Computed values

According to DFT-HSE06, CdZn5MgSe7 (Cm, No. 8) has an average distance from the Se site to its 4 nearest neighbors of 2.512 Å.

At the DFT-r2SCAN level, HgCdSe2 (Cm) shows an average distance from the Se site to its 4 nearest neighbors of 2.667 Å.

According to DFT-PBEsol, Hg2CdMg3Se6 (C2/m, No. 12) has an average distance from the Se site to its 4 nearest neighbors of 2.654 Å.